Formula	Space group	Case	Method	Direction-averaged hole mass mh (harmonic mean) [m_e]
Ba2BrClH2O2	P3m1	1/1 superlattice	HSE06 hybrid DFT	1.954